## CH3C adlayer on Al-terminated D0₂₃ ZrAl3(110), supercell area of 1.47 nm²
r²SCAN+rVV10//rev-vdW-DF2 results
remark: not checked against measurements; the surface itself rearranges; may be too high, as it was run without spin
mean formation energy per adsorbate (8.2 per nm², against CH4(g) and H2(g)): 2.57 eV
mean formation energy per adsorbate (8.8 per nm², against CH4(g) and H2(g)): 2.65 eV
mean formation energy per adsorbate (10.2 per nm², against CH4(g) and H2(g)): 2.78 eV

## an adlayer of CH3O on Al/Cu-terminated η2-CuAl(001) (axes b < c < a), 1.23 nm² cell
optB88-vdW//rev-vdW-DF2 results
remark: not checked against measurements; the surface itself rearranges; at best metastable in rev-vdW-DF2; may be far too high, as forms that rebuild the surface were set aside
mean formation energy per adsorbate (8.1 per nm², against CH4(g), H2O(g) and H2(g)): -0.38 eV

## Ru/RuAl(110) adlayer system with atomic Ru on the mixed Al/Ru termination, supercell area of 1.01 nm²
rev-vdW-DF2 results
remark: not checked against measurements; lies above a mixture of thinner and denser layers in rev-vdW-DF2
mean formation energy per adsorbate (3.9 per nm², against Ru(s)): 1.12 eV
mean formation energy per adsorbate (9.9 per nm², against Ru(s)): 0.78 eV
mean formation energy per adsorbate (11.8 per nm², against Ru(s)): 0.67 eV
mean formation energy per adsorbate (13.8 per nm², against Ru(s)): 0.60 eV

## an adlayer of RhCp on Rh(100), 1.82 nm² cell
r²SCAN+rVV10//rev-vdW-DF2 results
remark: not checked against measurements; at best metastable in rev-vdW-DF2; lies above a mixture of thinner and denser layers in rev-vdW-DF2
mean formation energy per adsorbate (5.0 per nm², against Rh(s), CH4(g) and H2(g)): 5.81 eV